Simulation summary

| crystal | symmetry | system | theory | remark | result |
|---|---|---|---|---|---|
| SnGeTe2 | Fdd2, #43 | - | HISS+SOC | - | calculated E_gap 0.66 eV |
| Mo2Ti3Ta | P4/mmm, #123 | - | DFT-PBEsol | - | elastic modulus C33 213.1 GPa; elastic modulus C44 23.17 GPa; Poisson's ratio (Voigt–Reuss–Hill average) 0.393; polycrystalline P-wave velocity 4.903 km s⁻¹; v_t (polycrystal) 2.061 km s⁻¹; Debye characteristic temperature from elastic data 274.3 K |
| Pd4Cu3Ga | I4/mmm | - | rev-vdW-DF2 | - | near-Fermi-level density of states (DOS, window half-width ≈ 0.4 eV) 0.274 states/eV per atom |
| V5TaC6 | C2/m, #12 | - | hybrid DFT (HSE06) | - | calculated E_gap 0.00 eV |
| Ru5V4Zr | P4/mmm, #123 | neutral H interstitial (H_{i}), supercell of 40 atoms | hybrid DFT (HSE06) | - | near-Fermi-level density of states (DOS, window half-width ≈ 0.4 eV) 0.741 states/eV per atom |
| MnIn2TeO8 | Cmmm, #65 | Cd-for-In substitution (Cd_{In}), 1 of 4 replaced | optB86b-vdW+U | - | net μ_spin per cell 5.026 μ_B; largest on-site spin moment 3.181 μ_B |
| NbTa3C | C2/m, #12 | (110) slab, 9.4-Å-thick slab | hybrid DFT (HSE06) | doubtful: it includes the strain energy of another functional's geometry | specific surface energy 3.35 J/m^2 |
| Y3CuAl5 | P-62m | (10-10) surface, 6.0 Å film | DFT (LDA) | - | calculated E_gap 0.00 eV |